DFT results

Within DD-r2SCAN, mercury replacing hafnium (Hg_Hf) in monoclinic HfO2 (P21/c) (total spin moment of 0 μB in the 0 charge state and 1 μB in the -1 charge state) (remark: a lower electronic state was found; the host also self-traps holes; such values missed their lab check) is found to have a vertical photoionization energy (hole release from charge 0) of 6.04 eV.